Hf(HN(CH3)2)(N(CH3)2)2CpN adsorbed on Hf/N-terminated HfN(100) by rev-vdW-DF2 (remark: the program warned about an electronic state) => q_Bader(ads) -1.44 e, ΔWF on adsorption, 1.54 nm² per adsorbate -0.25 eV, wavenumber of the stiffest harmonic adsorbate mode 3331 1/cm
the reaction Ta((CH3)3CNH)(NH)* → Ta(NH)* + (CH3)3CNH* on N-terminated ε-TaN(10-11) by rev-vdW-DF2 (remark: this method missed its lab check) => ETS − EIS, with the adsorbed reactant as initial state 0.77 eV
interstitial hydrogen in amorphous indium zinc oxide (In:Zn = 1:5), 150-atom sample no. 3 by DD-PBE0 (remark: a learned potential made the glass; the activation energy is too high, to judge by measurements) => migration energy for long-range transport measured from the global-minimum site, charge state +1 1.26 eV
m-HfO₂, nearest-neighbor Al(Hf)–N(O) pair, in its lowest form at each charge by r2SCAN meta-GGA (remark: the supercell may bias an open shell's anisotropy; not checked against measurements) => algebraically smallest eigenvalue of Pij, the elastic dipole tensor, in the +3 charge state with EF at the valence-band edge (positive if the crystal expands) -4.2 eV, intermediate principal value of the elastic dipole tensor (positive = expansive) for charge state +3, Fermi level at the VBM 6.3 eV, highest elastic dipole principal value for the defect with charge +3, Fermi level at the top of the valence band (expansion positive) 8.1 eV
boron-doped wurtzite Al₀.₆₇Sc₀.₃₃N (8.33% of cation sites), (0001) film at +1% biaxial strain, one quasi-random Al28Sc16B4N48 cell by r²SCAN+rVV10 => mean Bader net atomic charge on aluminum 2.49 e, mean Bader net atomic charge on scandium 1.89 e, mean Bader net atomic charge on boron 2.24 e, mean Bader net atomic charge on nitrogen -2.27 e
bare copper(111), HfCl4 adsorbed on a full inhibitor layer of pyrrole (bound by pyrrole → C4H4N* + ½ H2; 4.0 per nm²), 1.48 nm² cell by r²SCAN+rVV10 (remark: the inhibitors move aside, over an unknown barrier) => shortest distance from the molecule's Cl to the surface's Cu 2.45 Å, shortest Hf–N distance between the molecule and an inhibitor (Hf in the molecule, N in the inhibitor) 2.21 Å, z(Hf, precursor) − z(top heavy atom, undisturbed layer) 0.2 Å, net charge of the adsorbed molecule by Bader charge analysis -0.07 e
oxidative addition reaction NiCl₂ + NH₃ → NiH(NH₂)Cl₂ in the gas phase by r²SCAN-D4//ωB97X-D3(BJ) (ωB97X-V for some structures) (remark: the same calculation in ωB97M-V missed its lab check on activation energies) => activation enthalpy at 298 K relative to the separated reactants on the singlet surface 131.8 kJ mol⁻¹
cyclo[C(CHCH₂)CHCHCHCH]* → cyclo[C(CHCH)CHCHCHCH]* + H* on Ir(211) by r²SCAN+rVV10//rev-vdW-DF2 (remark: the same calculation in rev-vdW-DF2 missed its lab check) => ETS − EIS, with the adsorbed reactant as initial state 0.65 eV